First-principles data

At the DFT-PBEsol level, WTa4C2N3 (P3m1, no. 156) shows an elastic constant C33 of 865.3 GPa, an elastic constant C44 of 227.3 GPa, a Poisson's ratio (Hill average) of 0.228, a longitudinal speed of sound in a polycrystal of 6.655 km/s, a transverse speed of sound in a polycrystal of 3.952 km/s and an elastic Debye temperature of 591.3 K.
At the DFT-PBEsol level, Al4Pt5W (P4/mmm, no. 123) shows a bulk modulus of 226 GPa.
At the DFT-r2SCAN level, TlPbCsCl6 (P312, no. 149) (+1% biaxial strain in the (11-20) plane) shows a mean electronic relative permittivity of 2.827 and a long-wavelength refractive index (mean over directions) of 1.681.
At the PBEsol+SOC level, ordered Ge0.5Sn0.5STe (P3m1, no. 156) shows a density of states within about 0.2 eV of the Fermi level of 0.412 states/eV per atom.
According to PET-MAD-S 1.6 (machine-learned potential), ordered Cd0.8Zn0.2S0.8Te0.2 (I-4m2, no. 119) (remark: without LO-TO splitting) has a highest zone-center phonon of 286 cm⁻¹.
According to DFT-r2SCAN, yttrium oxyfluoride (YOF) (P21/c, no. 14) (remark: without LO-TO splitting) has a highest zone-center phonon of 611 cm⁻¹.
At the WC level, AlSc2N3 (P21/m, no. 11) shows a hole mass (harmonic mean over directions) of 0.422 m_e.
At the DFT-r2SCAN level, Si2Ge3C (Imm2) (+0.75% shear strain between [010] and [100]) shows a lowest optical phonon at the zone centre (negative if imaginary) of 106.2 cm⁻¹.
At the DFT-HSE06 level, GaCu2Sr (R-3m, no. 166) shows a density of states within about 0.2 eV of the Fermi level of 0.385 states/eV per atom and a mean Fermi velocity of 7.497 10⁵ m/s.
According to DFT-HSE06, CoNiFe (Imm2) has a volume of 11.9 Å³ per atom.
According to HSE06+D3(BJ), PtSnTiS6 (R3, no. 146) has a volume of 19.5 Å³ per atom.
According to PET-OMat-S+D3(BJ) (machine-learned potential), Bi2SrBa2 (P-3m1, no. 164) has a shear modulus (Hill average) of 10.00 GPa, a Young's modulus (Hill average) of 26.47 GPa, an elastic constant C11 of 39.50 GPa, an elastic constant C12 of 21.96 GPa, an elastic constant C13 of 16.93 GPa and an elastic constant C33 of 36.36 GPa.
At the HSEsol level, HfZr3In2 (P-3m1) shows a volume of 21.5 Å³ per atom.
According to DFT-HSE06, VNb3C2N2 (R-3m, no. 166) has a density of states within about 0.2 eV of the Fermi level of 0.403 states/eV per atom.
At the DFT-r2SCAN level, PtNi2Pb (I-4m2) shows a formation energy of 0.09 eV per atom.
At the DFT-r2SCAN level, In6P3AsSb2 (P3m1, no. 156) (-0.5% uniaxial strain along [1-100]) shows a mean transverse strain of 0.163 %.
According to HISS, ordered Cs0.25Rb0.25K0.5I (P2/m, no. 10) (remark: without LO-TO splitting) has a highest zone-center phonon of 109 cm⁻¹.
According to DFT-HSE06, HfMg6O8 (Fm-3m, no. 225) has a computed smallest direct gap of 6.224 eV, a hole mass (harmonic mean over directions) of 1.862 m_e, a shear modulus (Hill average) of 97.37 GPa, a Young's modulus (Hill average) of 236.3 GPa, an elastic constant C11 of 227.7 GPa and an elastic constant C12 of 92.32 GPa.
According to DFT-PBEsol, Li2MgSiSe4 (Pmn21, no. 31) has a shear modulus (Hill average) of 12.96 GPa, a Young's modulus (Hill average) of 34.68 GPa, a Poisson's ratio (Hill average) of 0.338, a longitudinal speed of sound in a polycrystal of 3.941 km/s and a transverse speed of sound in a polycrystal of 1.949 km/s.
At the DFT (LDA) level, La2MnCoSi6 (Amm2) shows a formation energy of -0.59 eV per atom.
At the BEEF-vdW level, TaBaN2 (R-3m, no. 166) shows a volume of 14.7 Å³ per atom.
According to DFT-r2SCAN, SnZnCl6 (R-3, no. 148) has a density of 3.551 g/cm³, a mean distance to the nearest neighbour of 2.465 Å, a lattice constant a of 6.181 Å, a lattice constant c of 16.82 Å and a mean distance from the Zn site to its 6 nearest neighbours of 2.472 Å.
According to DFT-r2SCAN, BaCu2HfS4 (I222) (on the lattice of BaCu2HfSe4) (remark: without LO-TO splitting) has a highest zone-center phonon of 348 cm⁻¹.
At the DFT-r2SCAN level, MgCdZn2 (Cmmm) shows a density of states within about 0.2 eV of the Fermi level of 0.325 states/eV per atom, a Drude plasma energy (mean over directions) of 9.650 eV and a resistivity times mean free path, ρλ (mean over directions) of 7.524 10⁻¹⁶ Ω m².
According to DFT-HSE06, PdAu4La (F-43m, no. 216) has a lowest optical phonon at the zone centre (negative if imaginary) of 39.67 cm⁻¹.
At the DFT-r2SCAN level, GaAl2CaSi (I4mm, no. 107) shows a lowest optical phonon at the zone centre (negative if imaginary) of 106.0 cm⁻¹.
At the SCAN level, Ru2Ta2CN3 (Pmm2, no. 25) shows a computed band gap of 0.00 eV.
According to RS-DDH, YKFr2I6 (Fm-3m, no. 225) has a computed band gap of 5.52 eV.
According to DFT (LDA), ordered AlP0.25As0.25Sb0.5 (P-4m2, no. 115) has a formation energy of -0.28 eV per atom.
According to DFT-PBEsol, Ca5SrO6 (C2/m, no. 12) (-1.5% biaxial strain in the (001) plane) has an energy relative to the unstrained cell of 4.712 meV/atom and a mean in-plane stress, positive in tension of -3.645 GPa.
At the MACE-MPA-0 (machine-learned potential) level, vanadium monoselenide (VSe) (P63/mmc, no. 194) (-0.8% biaxial strain in the (0001) plane) (remark: not the ground state) shows an energy relative to the unstrained cell of 0.614 meV/atom and a mean in-plane stress, positive in tension of -0.685 GPa.
According to rVV10, HfSnSe4 (P-3m1) (2 + 2 superlattice) has a volume of 26.5 Å³ per atom.